Calculated properties

r2SCAN on HSE06 geometries predicts that the point defect C_Al in alpha-aluminium oxide (space group R-3c, #167) (charge +2, spin 1/2, about C1 symmetry, nucleus: Al with 6 O at 1.85 to 1.97 Å, 3.36 Å from the atom with the most spin) has a quadrupole coupling constant C_Q(²⁷Al) of 1.86 MHz and a site spin magnetisation (Voronoi-cell integration) of -0.001 electrons.